Calculated properties

Q: What does r2SCAN+rVV10 with HSE06 band edges give for Ta vacancy in Ta2PdS6 (C2/m) (in the growth that favours it most)?
A: The formation energy ΔEf with the Fermi level at the center of the bandgap is 3.00 eV.

Q: What does r2SCAN with HSE06 band edges give for a native O interstitial in K2O4U (#139) (at the defect's most favorable μ limit) (remark: further charges may be stable)?
A: The formation energy ΔEf with the Fermi level at the center of the bandgap is 1.70 eV.

Q: What does r2SCAN+rVV10 with HSE06 band edges give for an O vacancy defect in AuClO3Se (#2) (2i, frac. coords. 0.34 0.65 0.05, atomic μ fixed by the host's decomposition phases) (remark: further charges may be stable)?
A: The formation energy ΔEf with the Fermi level at the center of the bandgap is 1.06 eV.

Q: What does r2SCAN+rVV10 with HSE06 band edges give for a N vacancy defect in C2H4CdN8O2 (#2) (2i, frac. coords. 0.24 0.89 1.0, atomic μ fixed by the host's decomposition phases)?
A: The formation energy ΔEf with the Fermi level at the center of the bandgap is 3.02 eV.

Task: estimate the r2SCAN with HSE06 band edges result for a Mo substitutional on Zn in zincite (OZn) (at the defect's most favorable μ limit) (remark: further charges may be stable).
Answer: formation energy ΔEf with the Fermi level at the center of the bandgap -0.10 eV

Task: estimate the r2SCAN+rVV10 with HSE06 band edges result for a Se substitutional on Te in InSiTe (#166) (at the defect's most favorable μ limit) (remark: Its formation energy is below zero at every Fermi level, so either the crystal takes up this defect in bulk, or a competing phase that would limit it isn't listed).
Answer: formation energy ΔEf with the Fermi level at the center of the bandgap -0.17 eV

Q: What does r2SCAN+rVV10 with HSE06 band edges give for Mg on Al's site in MgAl2Se4 (R-3m) (in the growth that favours it most) (remark: further charges may be stable)?
A: The formation energy ΔEf with the Fermi level at the center of the bandgap is -0.20 eV.

Q: What does r2SCAN with HSE06 band edges give for Li vacancy in Li4InAsO6 (C2) (site 2a at 0 0.29 0, in the growth that favours it most) (remark: further charges may be stable)?
A: The formation energy ΔEf with the Fermi level at the center of the bandgap is 0.91 eV.

Q: What does r2SCAN with HSE06 band edges give for Si on B's site in cubic BAs (F-43m) (in the growth that favours it most) (remark: further charges may be stable)?
A: The formation energy ΔEf with the Fermi level at the center of the bandgap is 1.83 eV.

Q: What does r2SCAN with HSE06 band edges give for C on N's site in MgAl2SiN4 (I-42m) (in the growth that favours it most)?
A: The formation energy ΔEf with the Fermi level at the center of the bandgap is 1.94 eV.

Q: What does r2SCAN with HSE06 band edges give for a N substitutional on S in CaCuFS (#129) (at the defect's most favorable μ limit)?
A: The formation energy ΔEf with the Fermi level at the center of the bandgap is 3.57 eV.

Task: estimate the r2SCAN with HSE06 band edges result for a P substitutional on Si in orthorhombic SiSr2 (#62) (at the defect's most favorable μ limit) (remark: further charges may be stable).
Answer: formation energy ΔEf with the Fermi level at the center of the bandgap -0.07 eV

Task: estimate the r2SCAN with HSE06 band edges result for a Ge substitutional on P in P5Y (#11) (4f position, fractional coordinates 0.38, 0.59, 0.05, optimal growth conditions for forming this defect).
Answer: formation energy ΔEf with the Fermi level at the center of the bandgap 1.27 eV

Q: What does r2SCAN with HSE06 band edges give for an O substitutional on P in BaP3Pt2 (#14) (Wyck. 4e, frac. coords 0.07 0.12 0.57, defect's lowest-energy growth limit) (remark: further charges may be stable)?
A: The formation energy ΔEf with the Fermi level at the center of the bandgap is 2.37 eV.

Q: What does r2SCAN with HSE06 band edges give for interstitial H in RuSe2 (Pa-3) (in the growth that favours it most)?
A: The formation energy ΔEf with the Fermi level at the center of the bandgap is 1.07 eV.

Task: estimate the r2SCAN+rVV10 with HSE06 band edges result for a native Zr interstitial in S2Zr (#186) (at the defect's most favorable μ limit) (remark: further charges may be stable).
Answer: formation energy ΔEf with the Fermi level at the center of the bandgap -2.67 eV